Computed values

At the LAK on r2SCAN geometries level, an O atom (bonded to 1 In and 2 Ga at 1.82 to 2.06 Å) in amorphous In-Ga-O with In:Ga = 2:1 (no defects, quench #6) (remark: such values missed their lab check; a learned potential made the glass) shows a ¹⁷O quadrupolar coupling constant C_Q of 4.51 MHz.

At the detailed balance with unit sticking on r2SCAN+rVV10//rev-vdW-DF2 level, C2H2 on Co/Si-terminated CoSi2(110) (remark: the same calculation in rev-vdW-DF2 missed its lab check on binding energies) shows a log10(k_des/s⁻¹) at 200 °C of -14.1, a log10(k_des/s⁻¹) at 300 °C of -8.6 and a log10(k_des/s⁻¹) at 400 °C of -4.8.